a-SiO2 with a surface OH coverage of 4.1 per nm², reaction [C2H2N3]* + Mo(CO)6 → [C2H2N3]Mo(CO)5* + CO at a full inhibitor layer of 1,2,4-triazole (bound by triazole + OH* → C2H2N3* + H2O; 3.4 per nm²), less one molecule per cell,, 1.45 nm² slab cell, gas phase at 10 Pa
functional: transition-state theory on rev-vdW-DF2//r²SCAN+rVV10
remark: not checked against measurements; from a constrained structure, not a true saddle; one patch of a glass that a learned potential made; the slab has a lower form; with estimated vibrations
Arrhenius parameter E_a for the rate constant from the adsorbed state at 250 °C: 1.31 eV
log10 k_fwd (k_fwd in s⁻¹, adsorbed reactant) at 250 °C: -0.5
common logarithm of the rate coefficient for the reverse process (per second) at 250 °C: 4.4
log10 of the reaction probability at 250 °C: -12.6

amorphous Si3N4 film surface with NH2 and NH site densities of 4.3 and 4.3 nm⁻², respectively, reaction N-H* + PCl3 → N-PCl2* + HCl, 1.16 nm² slab cell, gas phase at 10 Pa
functional: transition-state theory on ωB97M-V//r²SCAN+rVV10
remark: r2SCAN+rVV10 missed its lab check on sticking probabilities; its edge-sharing tetrahedra may be unusually reactive; one patch of a glass that a learned potential made; the adsorbed molecule has a nearly broken bond; the slab has a lower form
Arrhenius parameter E_a for the rate constant from the adsorbed state at 250 °C: 0.46 eV
log10 k_fwd (k_fwd in s⁻¹, adsorbed reactant) at 250 °C: 7.9